{"compound": "LiTl2In3F12", "space_group": "P2_1/c, No. 14", "method": "r2SCAN+rVV10", "magnetic moment [μ_B/atom]": 0.00}